First-principles data

optB86b-vdW on r²SCAN geometries run on AlTa2C (#194), Be_{i} (remark: not checked against measurements) finished: solution energy of Be relative to bulk Be = 0.83 eV
RPBE on r²SCAN geometries run on AlOs (#221), Ta_{Os}, rich limits set by the pure elements or spontaneous vacancies, ignoring other compounds (remark: not checked against measurements) finished: solution energy of Ta under Os-rich conditions, relative to bulk Ta = 0.36 eV, solution energy of Ta under Al-rich conditions, relative to bulk Ta = -0.37 eV
PBEsol on r²SCAN geometries run on interstitial Rh in organosilicate glass (SiCOH) with CH2 making up a quarter of the inter-silicon bridges, charge -1, Fermi level at mid-gap, mean over cells' lowest sites (remark: not checked against measurements; the glass is a bond-switching model) finished: solution energy referenced to bulk Rh = 4.02 eV, insertion energy relative to an isolated Rh atom = -2.65 eV
RPBE on r²SCAN geometries run on CoSi2 (cobalt disilicide) (#225), K_{Si}, rich limits set by the pure elements or spontaneous vacancies, ignoring other compounds (remark: not checked against measurements) finished: solution energy of K under Co-rich conditions, relative to bulk K = 5.36 eV, solution energy of K under Si-rich conditions, relative to bulk K = 5.98 eV
r²SCAN run on MoC (molybdenum monocarbide) (#187), Cr_{Mo} (remark: not checked against measurements) finished: solution energy of Cr relative to bulk Cr and bulk Mo = 1.00 eV
RPBE on r²SCAN geometries run on NbN (niobium mononitride) (#187), Ga_{N}, rich limits set by the pure elements or spontaneous vacancies, ignoring other compounds (remark: not checked against measurements) finished: solution energy of Ga under Nb-rich conditions, relative to bulk Ga = 5.12 eV, solution energy of Ga under N-rich conditions, relative to bulk Ga = 7.03 eV
r²SCAN run on AuAl2 (purple gold) (#225), Sn_{Al} (remark: not checked against measurements) finished: solution energy of Sn relative to bulk Sn and bulk Al = 0.81 eV
r²SCAN run on IrSi (iridium monosilicide) (#62), Br at a vacancy trap on the Si sublattice, Br next to 6 Ir and 4 Si, including the vacancy's formation, Br taken from Br2 gas, removed Si referred to the pure element (remark: not checked against measurements) finished: dissolution energy neglecting zero-point vibrations = 4.04 eV, E_sol (with ZPE) = 4.06 eV
RPBE on rescaled r²SCAN geometries run on RuO2 (ruthenium oxide) (#136), F at a vacancy trap on the O sublattice, F next to 3 Ru and 1 O, including the vacancy's formation, F taken from HF with release of H2, removed O referred to the pure element (remark: not checked against measurements; run without spin, though r2SCAN would give the crystal moments) finished: dissolution energy neglecting zero-point vibrations = 2.10 eV, solution energy E_sol with r²SCAN ZPE = 2.06 eV
rev-vdW-DF2 on r²SCAN+rVV10 geometries run on a-TiSi2O6, one CO molecule, at one cell's lowest site, centred 2.92 Å from the nearest atom of the undisturbed glass, closest contact C to Ti 2.50 Å (remark: not checked against measurements; a learned potential made the glass; bonds of the glass change) finished: solution energy (relative to the free gas, negative if bound) = -0.36 eV
rev-vdW-DF2 on r²SCAN+rVV10 geometries run on a-As2Se3, one triplet O2 molecule, at one cell's lowest site, centred 2.8 Å from the nearest atom of the undisturbed glass, closest contact O to As 3.00 Å (remark: not checked against measurements; a learned potential made the glass; the search can miss sites where the gas takes an electron or reacts) finished: solution energy (relative to the free gas, negative if bound) = -0.17 eV
optB86b-vdW on r²SCAN geometries run on Ni2Si (dinickel silicide) (#62), Mg_{i} (remark: not checked against measurements; the whole cell distorts, so it may depend on the cell's size; it pushes an atom of Ni off its site) finished: solution energy of Mg relative to bulk Mg = 3.62 eV
DD-PBE0 on r²SCAN geometries run on added Co atom in a-SiCN:H (H content 21 at.%), charge -1, Fermi level at mid-gap, mean over cells' lowest sites (remark: not checked against measurements; the glass is a bond-switching model; the guest binds to a flaw of the glass in some cells; the glass settled further in some cells) finished: insertion energy relative to an isolated Co atom = -2.38 eV
r²SCAN run on iridium interstitial in amorphous TiO2, charge +3, Fermi level at mid-gap, mean over cells' lowest sites (remark: not checked against measurements; a learned potential made the glass) finished: solution energy referenced to bulk Ir = 0.08 eV, insertion energy relative to an isolated Ir atom = -7.03 eV
PBEsol on r²SCAN geometries run on an extra Ta atom in amorphous Al2O3, charge +4, Fermi level at mid-gap, mean over cells' lowest sites (remark: not checked against measurements; a learned potential made the glass) finished: solution energy referenced to bulk Ta = 1.44 eV, insertion energy relative to an isolated Ta atom = -7.50 eV
RPBE on r²SCAN geometries run on Ti5Si3 (P63/mcm), Rh on Si's site (remark: not checked against measurements) finished: solution energy of Rh relative to bulk Rh and bulk Si = 1.11 eV
optB86b-vdW on r²SCAN geometries run on Ti2N (P42/mnm), Na on Ti's site (remark: not checked against measurements) finished: solution energy of Na relative to bulk Na and bulk Ti = 3.78 eV
RPBE on r²SCAN geometries run on NiSi (Pnma), La on Ni's site (remark: not checked against measurements) finished: solution energy of La relative to bulk La and bulk Ni = 4.31 eV
DD-PBE0 on r²SCAN geometries run on added W atom in a-SiCN:H (H content 21 at.%), charge +1, Fermi level at mid-gap, mean over cells' lowest sites (remark: not checked against measurements; the glass is a bond-switching model; the guest binds to a flaw of the glass in some cells; the glass settled further in some cells) finished: insertion energy relative to an isolated W atom = -5.79 eV
HSE06 on r²SCAN geometries run on titanium interstitial in amorphous Al2O3, charge +3, Fermi level at mid-gap, mean over cells' lowest sites (remark: not checked against measurements; a learned potential made the glass) finished: insertion energy relative to an isolated Ti atom = -6.74 eV
PBEsol on r²SCAN geometries run on B2Nb (P6/mmm), B-site Zn (remark: not checked against measurements) finished: solution energy of Zn relative to bulk Zn and bulk B = 2.72 eV
r²SCAN run on MoP (molybdenum phosphide) (#187), Mg_{Mo} (remark: not checked against measurements) finished: solution energy of Mg relative to bulk Mg and bulk Mo = 1.54 eV
RPBE on r²SCAN geometries run on ZrSi2 (zirconium disilicide) (#63), Sb_{Zr} (remark: not checked against measurements) finished: solution energy of Sb relative to bulk Sb and bulk Zr = 4.93 eV
RPBE on r²SCAN geometries run on PtAl2 (platinum dialuminide) (#225), Mo_{Al}, rich limits set by the pure elements or spontaneous vacancies, ignoring other compounds (remark: not checked against measurements) finished: solution energy of Mo under Pt-rich conditions, relative to bulk Mo = 0.94 eV, solution energy of Mo under Al-rich conditions, relative to bulk Mo = 2.26 eV
PBEsol on rescaled r²SCAN geometries run on W2C (tungsten semicarbide) (#162), O at a vacancy trap on the W sublattice, O next to 3 W and 1 C, including the vacancy's formation, O taken from H2O with release of H2, removed W referred to the pure element (remark: not checked against measurements) finished: dissolution energy neglecting zero-point vibrations = 2.73 eV, solution energy E_sol with r²SCAN ZPE = 2.53 eV
RPBE on r²SCAN geometries run on RuSi (ruthenium monosilicide) (#221), Pd_{Ru}, rich limits set by the pure elements or spontaneous vacancies, ignoring other compounds (remark: not checked against measurements; may not be converged with the cell's size) finished: solution energy of Pd under Ru-rich conditions, relative to bulk Pd = 0.71 eV, solution energy of Pd under Si-rich conditions, relative to bulk Pd = 0.24 eV
r²SCAN run on titanium interstitial in amorphous Ni55W45, relaxed from the largest voids, mean over sites (remark: not checked against measurements; a learned potential made the glass) finished: solution energy referenced to bulk Ti = -0.58 eV, dissolution energy at the saddle point of the lowest-barrier hop, relative to bulk Ti = 2.01 eV
r²SCAN run on WN (tungsten mononitride) (#221), Br_{i}, most stable site, Br takes a site of N and pushes that atom out, Br next to 3 W and 7 N, host N/W displaced off the lattice sites, Br taken from HBr with release of H2 (remark: not checked against measurements; the lowest interstitial has a host atom off its site, which may take a high barrier to reach; in the undisturbed crystal it would dissolve less, bind to vacancies much more strongly and perhaps move faster; the small cell strains the interstitial, raising its energy) finished: dissolution energy neglecting zero-point vibrations = 5.83 eV, E_sol (with ZPE) = 5.84 eV
r²SCAN on r²SCAN+rVV10 geometries run on a-ZrSiO4, one N2 molecule, at one cell's lowest site, centred 2.61 Å from the nearest atom of the undisturbed glass, closest contact N to O 2.65 Å (remark: not checked against measurements; a learned potential made the glass) finished: solution energy (relative to the free gas, negative if bound) = 0.09 eV
r²SCAN+rVV10 on rescaled r²SCAN geometries run on Ti2AlN (P63/mmc), interstitial Cl, most stable site, Cl next to 2 Ti and 3 Al, Cl taken from HCl with release of H2 (remark: not checked against measurements) finished: dissolution energy neglecting zero-point vibrations = 2.74 eV, solution energy E_sol with r²SCAN ZPE = 2.75 eV
DD-PBE0 on r²SCAN geometries run on an extra Co atom in amorphous Ga2O3, charge +2, Fermi level at mid-gap, mean over cells' lowest sites (remark: not checked against measurements; a learned potential made the glass; this method may prefer other sites) finished: insertion energy relative to an isolated Co atom = -5.99 eV
optB86b-vdW on r²SCAN geometries run on Al (aluminum) (#225), Na_{Al} (remark: not checked against measurements) finished: solution energy of Na relative to bulk Na = 0.82 eV